First-principles data

Task: estimate the r2SCAN+rVV10 result for a freestanding (100)-oriented cubic Fm-3m ZrO2 thin film with a thickness of 5 cation layers (bare, held to its symmetry) (remark: not checked against measurements).
Answer: ΔE_bulk of the parent phase relative to the m-phase (P21/c) 138.1 meV per cation

Q: What does HSE06 give for the Zn vacancy in wurtzite zinc oxide (space group #186) (charge 0, spin 1, about Cs symmetry, nucleus: Zn with 4 O at 1.94 to 2.00 Å, 2.0 Å from the atom with the most spin, mean of 2 alike, the lower in isotropic coupling's size of 2 such) (remark: the isotropic part lacks core polarization)?
A: The principal component of A(⁶⁷Zn) with the smallest absolute value is -7.72 MHz, the principal component of A(⁶⁷Zn) with the second-largest absolute value is -8.47 MHz and the principal component of A(⁶⁷Zn) with the largest absolute value is -10.5 MHz.

Q: What does r2SCAN-D4//ωB97X-D3(BJ) give for the gas-phase electron-impact dissociative ionization AlCl(NiPr2) + e⁻ → Cl⁺ + Al(NiPr2) + 2e⁻ (remark: not checked against measurements)?
A: The 0 K thermochemical threshold energy is 16.64 eV.

Q: What does PBEsol give for wurtzite GaN with Ca on 8.33% of the cation sites and Ge on 8.33% of the cation sites (stress-free, one quasi-random Ga40Ca4Ge4N48 cell, uniform polarization reversal through the layered hexagonal structure) (remark: the same calculation in r2SCAN+rVV10 missed its lab check; real films switch at far lower fields)?
A: The theoretical intrinsic coercivity from the steepest slope of the polarization-reversal path, forward is 39.2 MV/cm and the intrinsic E_c from the steepest slope of the path (backward) is 39.1 MV/cm.

Q: What does RPBE//rev-vdW-DF2 give for the reaction NH3* + Cl* → NH2* + HCl* on Ni/Si-terminated NiSi(010) (axes b < a < c) (remark: not checked against measurements)?
A: The reaction energy E_rxn, non-interacting separate adsorbates is 1.22 eV.

Q: What does HSE06 on r2SCAN geometries give for an O atom (bonded to 2 In and 1 Zn; 3.16 Å from the defect) at interstitial H (charge -1; as H on metal; nearest metals Zn at 1.6 Å, Zn at 1.7 Å, Zn at 2.9 Å, Ga at 3.2 Å and In at 3.5 Å) in amorphous In-Ga-Zn oxide (In:Ga:Zn = 1:1:4) (remark: such values missed their lab check; a learned potential made the glass; usually not the lowest form at this charge; includes a lasting rearrangement of the glass)?
A: The NQCC C_Q for ¹⁷O is 5.30 MHz.

Task: estimate the HSE06 ΔSCF on r2SCAN+rVV10 geometries result for a C atom (in a molecule with no bond to the surface; bonded to 2 H and 2 C) of intact adsorbed (2,4-dimethylpentadienyl)(ethylcyclopentadienyl)ruthenium on amorphous SiO2 with 4.1 OH per nm² (coverage 0.69 per nm²) (remark: its lab check passed, but had no case like this; one small patch, and a learned potential made the glass; the surface is metastable, as it has a lower form).
Answer: C 1s BE (vs. E_vac of the adsorbate-free surface, one-point calibration to experiment) 290.19 eV

Q: What does BEEF-vdW on rev-vdW-DF2 geometries give for an ordered monolayer of the phosphonic acid C4H11O3P (R-PO(OH)2 → RPO3H* + ½ H2, R = butyl) on bare Co(0001) (3.17 molecules per nm², 1 per cell) (remark: not checked against measurements)?
A: The energy change per molecule on reaction of the gas with the uncoated surface (negative if energy is released) is -1.34 eV and the bare-surface work function Φ_0 is 5.14 eV.